DFT results

LaCrGa5 (space group P4/mmm)
functional: r2SCAN meta-GGA
magnitude of e²qQ/h at the Cr site: 3.66 MHz
Cr NQR frequency ν_NQR (highest line): 1.83 MHz